r²SCAN+rVV10 predicts that ordered Cd$_{0.2}$Zn$_{0.8}$S in I-4, #82 has a density of 4.36 g/cm³, an energy above competing phases of 6 meV/atom and a cohesive energy of 3.27 eV/atom.

r²SCAN predicts that Y5ScN6 in C2/m has an energy of formation of -1.96 eV/atom.

r²SCAN gives GeSr$_4$Zn$_3$(001) in Pmm2, #25 an adsorption energy of whole N2 in r2SCAN of -0.43 eV.

r²SCAN predicts that the (100) surface of Ba9In4 in I4/m (remark: on the Ba side of (100), next to Ba) has a barrier to splitting adsorbed NH3 in r2SCAN of 0.79 eV, a barrier to splitting gaseous NH3 in r2SCAN of 0.17 eV and a transition-state energy for splitting NH3 in r2SCAN of 0.172 eV.

HSE06 predicts that Sr2MgGe2O7 in P-421m has an energy of formation of -2.47 eV/atom.

HSE06 gives GaMg$_2$N$_4$Sb in Pmn2$_1$, #31 (remark: with spin-orbit coupling) an energy above competing phases of 33 meV/atom.

a fit to the RPA's screening (on r²SCAN's bands) predicts that Y2Se3 in Fddd has an inverse range of the screening of 1.20 Å⁻¹.

r²SCAN gives the (210) surface of Hf in Fm-3m a work function of 3.33 eV. In experiments on Hf (P63/mmc), the work function is 3.9 eV (commercially pure, 0.2-3% Zr).

r²SCAN predicts that Nd2CuSn6 (130) in Cmmm has a surface energy of 0.83 J/m2.

HSE06 predicts that Ag2SiP2 in I-42d has a theoretical band gap of 0.63 eV.

r²SCAN+rVV10 gives cotunnite (Cl$_2$Pb) an energy of formation of -1.46 eV/atom. In experiments on Cl2Pb (Pnma), the formation enthalpy is -85.9 kcal/mol (single crystal, 298 K, emf).

r²SCAN gives BiSc$_4$Se$_2$(130) in Cmcm, #63 a surface energy of 0.66 J/m2.

DD-r²SCANH with spin-orbit coupling predicts that CuAu-ordered Ga$_{0.5}$Al$_{0.5}$As has a theoretical band gap of 1.85 eV.

PBEsol gives Ge$_3$Hf$_3$Ni in C2/m, #12 a shear modulus of 80 GPa and a Young's modulus of 205 GPa.

r²SCAN predicts that Li2Cu3Si in R-3m has an energy of formation of -0.20 eV/atom.

r²SCAN gives Ag$_2$AuMg in I4/mmm, #139 a net moment of 0.00 μB/atom.

PBEsol gives BaBi2O6 in P-31m a theoretical least direct gap of 1.61 eV. Experimentally, it has an optical gap of 1.93 eV (diffuse reflectance).

r²SCAN predicts that the (001) surface of Sr4V3O10 in I4/mmm has a surface energy of 0.71 J/m2.

r²SCAN+rVV10 gives GeInNaSe$_4$ in P2$_1$/c, #14 a hole mass in the lightest direction of 1.30 mₑ, a hole mass in the heaviest direction of 6.62 mₑ, a distance from the holes' edge to the other spin's of 0.00 eV and a holes' distance to the next band at their edge of 0.04 eV.

r²SCAN gives KCu2S3 in P21/c a volume of 22.9 Å³/atom.

r²SCAN predicts that BNb$_4$Si in P4/mcc, #124 has an elongation of the equilibrium shape of 1, a flatness of the equilibrium shape of 1.06, a share of the equilibrium shape on its main form of face of 28 %, a mean surface energy of the equilibrium shape of 2.819 J/m², a formation energy of a 5 nm particle of -0.284 eV per atom and a sphericity of the equilibrium shape of 0.98.

r²SCAN+rVV10 gives Ba$_3$Ge$_2$S$_7$(10-1) in P2$_1$/c, #14 a surface energy of 0.57 J/m2.

r²SCAN predicts that the (112) surface of ZrMoGe in Pnma has a surface energy of 2.11 J/m2.

r²SCAN gives Al$_2$Cr$_3$Mn in P4mm, #99 a volume of 13.7 Å³/atom.